Computed values

formula, space group, case, functional, remark, result
monoclinic zirconium(IV) oxide, -, substitutional hafnium impurity at the zirconium site, hybrid DFT (HSE06), shallow levels aren't counted, energetically favoured charge state throughout the gap 0 e
monoclinic YCuSe2, C2/m, substitutional zirconium impurity at the yttrium site, hybrid DFT (HSE06), -, (+/0) thermodynamic transition level above the valence band edge 1.27 eV; (+/0) thermodynamic transition level below the conduction band edge 0.70 eV; (0/−) thermodynamic transition level above the valence band edge 1.89 eV; (0/−) thermodynamic transition level below the conduction band edge 0.07 eV
NiZn0.762Sc0.238Sb, F-43m, random alloy, DFT (r2SCAN), -, ΔE_f -0.38 eV per atom
tetragonal Cs2SrV4O12, P4/mmm, "(100) surface, outermost layer half a plane of CsSr, subsurface 4 O, from the bulk band edges", DFT (r2SCAN), -, electron affinity χ 1.77 eV
tetragonal Li2CaGeO4 (lithium calcium germanate), I-42m, substitutional nitrogen impurity at the oxygen site, r²SCAN with HSE06 band edges, -, number of unpaired spins in charge state +1 2; number of unpaired spins in charge state 0 1; number of unpaired spins in charge state -1 0.00
BaPdTe, I41md, "O on Te's site, in the growth that favours it most", r²SCAN+rVV10 with HSE06 band edges, -, defect formation energy of the +1 charge state for E_F at the valence band edge 3.74 eV; defect formation energy of the 0 charge state for E_F at the valence band edge 2.90 eV; defect formation energy of the -1 charge state for E_F at the valence band edge 4.00 eV; defect formation energy of the -2 charge state for E_F at the valence band edge 5.42 eV
cubic scandium(III) fluoride, -, scandium interstitial, hybrid DFT (HSE06), -, (3+/2+) thermodynamic transition level above the valence band edge 5.96 eV; (3+/2+) thermodynamic transition level below the conduction band edge 2.83 eV
low quartz (silicon(IV) oxide), -, arsenic–boron defect pair (As_Si–B_Si), DFT (r2SCAN), the host may rearrange around As_Si–B_Si(-2), (0/2−) thermodynamic transition level above the valence band edge 4.45 eV
tau-boride Ni20AlB14, -, "(111) surface, outermost layer B, subsurface 3 Ni", DFT (r2SCAN), -, outward displacement of the outermost B atoms relative to the slab centre -0.06 Å
hexagonal MgCo6P4, P-6m2, "neutral phosphorus vacancy, Wyckoff site 3k, x = 0.81, y = 0.19, z = 0.5, phosphorus-rich growth", DFT (r2SCAN), -, ΔE_f without atomic relaxation 3.50 eV; change in net magnetic moment -1.6 μ_B
tetragonal YNiB4, I4/mmm, "(111) surface, outermost layer 3 B, subsurface 4 B", DFT (r2SCAN), -, work function φ 4.19 eV
hexagonal YAg2Zn3, P6/mmm, "(10-11) surface, outermost layer half a plane of Ag, subsurface Zn and, on the other side, outermost layer half a plane of Ag, subsurface YZn2", DFT (r2SCAN), -, average surface formation energy 1.27 J/m2; mean direction-averaged surface stress (tensile positive) 0.5 N/m